DFT results

Within N12, ordered MgS$_{0.25}$Te$_{0.75}$ (R3m) (remark: doubtful: it includes the strain energy of another functional's geometry) is found to have a formation energy of -0.74 eV per atom.